{"formula": "ordered CdTe0.75Se0.25", "sg": "Pmm2", "case": "vacancy on the tellurium sublattice, Wyck. 1c, x/a = 0.5, y/b = 0, z/c = 0.26", "xc": "r²SCAN+rVV10 with HSE06 band edges", "remark": "further charges may be stable", "trap level Et − Ev (2+/0) [eV]": 0.76, "trap depth Ec − Et (2+/0) [eV]": 0.63}
{"formula": "Ca2RuIrO6", "sg": "C2/m", "case": "neutral Ru vacancy, Ru-rich", "xc": "r2SCAN meta-GGA", "formation energy E_f [eV]": 2.42}
{"formula": "GaN", "case": "pair made of a substitutional arsenic impurity at the nitrogen site and a substitutional calcium impurity at the gallium site", "xc": "HSE06 hybrid DFT", "remark": "As_N–Ca_Ga(+4) can rearrange into a lower defect; As_N–Ca_Ga(+4) may not be converged; As_N–Ca_Ga can rearrange into a lower defect; the host may rearrange around As_N–Ca_Ga(+4)", "pair binding energy (isolated defects minus complex) for p-type limit, EF = Ev [eV]": 1.76}
{"formula": "sulvanite-type Cu3NbTe4", "case": "(100) slab, terminated by half a plane of Cu, with 2 Te beneath", "xc": "r²SCAN+rVV10", "perpendicular relaxation of the outermost copper atoms away from the slab's central plane [Å]": -0.36}
{"formula": "Gd3CuSiS7", "sg": "P63", "case": "(10-10) slab, S-terminated, with S and Gd beneath, from the bulk band edges", "xc": "r2SCAN meta-GGA", "electron affinity χ [eV]": 3.87}
{"formula": "orthorhombic CaTiO3", "case": "substitutional nitrogen impurity at the oxygen site, Wyckoff position 8d at (0.21, 0.54, 0.71)", "xc": "r²SCAN with HSE06 band edges", "remark": "further charges may be stable; By its imaginary polar vibration the perfect crystal would distort at 0 K, and these numbers are for the undistorted form", "free-to-bound emission linewidth at 300 K (electron capture in charge state 0) [eV]": 0.68}
{"formula": "Ca2MgRh4Ge3", "sg": "P-4m2", "case": "(001) slab, Ca-terminated, with Rh beneath", "xc": "r2SCAN meta-GGA", "work function [eV]": 2.75}
{"formula": "C8HN4O2Rb", "sg": "P21/c", "case": "(001) slab, N-terminated, with C beneath", "xc": "r²SCAN+rVV10", "specific surface energy [J m⁻²]": 0.20}
{"formula": "Li2PdO2", "sg": "Immm", "case": "vacancy on the oxygen sublattice", "xc": "r²SCAN with HSE06 band edges", "remark": "further charges may be stable", "N_unpaired (q = 0)": 0.00, "N_unpaired (q = -1)": 1}
{"formula": "baddeleyite-type HfO2", "case": "lithium interstitial", "xc": "HSE06 hybrid DFT", "remark": "some electrons of Li_i(-1) may be the host's own", "total spin moment for q = -1 [μ_B]": 0}
{"formula": "BaAg2CuV2O8", "sg": "P-1", "case": "neutral vacancy on the vanadium sublattice, 2i site at (0.33, 0.67, 0.37), V-rich conditions", "xc": "r2SCAN meta-GGA", "formation energy E_f [eV]": 11.35}
{"formula": "SrY2S4", "sg": "Pnma", "case": "substitutional zirconium impurity at the yttrium site, Wyck. 4c, x/a = 0.08, y/b = 0.25, z/c = 0.9", "xc": "DD-RSH-CAM", "remark": "further charges may be stable", "trap level Et − Ev (+/0) [eV]": 2.79, "trap depth Ec − Et (+/0) [eV]": 0.48}
{"formula": "Ag2GaAlTe4", "sg": "I-4", "case": "Mg on Al's site, in the growth that favours it most", "xc": "r²SCAN+rVV10 with HSE06 band edges", "formation energy ΔEf with the Fermi level at the center of the bandgap [eV]": 0.11}
{"formula": "Na3SmBr6", "sg": "R-3", "case": "hydrogen interstitial", "xc": "DD-RSH-CAM", "remark": "4f levels left out", "trap level Et − Ev (+/−) [eV]": 4.41, "trap depth Ec − Et (+/−) [eV]": 3.01}
{"formula": "EuAgP", "sg": "P63/mmc", "case": "(10-10) slab, terminated by half a plane of Eu, with AgP beneath", "xc": "r2SCAN meta-GGA", "tensile surface stress τ averaged over in-plane directions [N/m]": 0.7}
{"formula": "CrB-type ScSi", "sg": "Cmcm", "case": "(110) slab, Sc-terminated, with Si beneath", "xc": "r2SCAN meta-GGA", "tensile surface stress τ averaged over in-plane directions [N/m]": 0.3}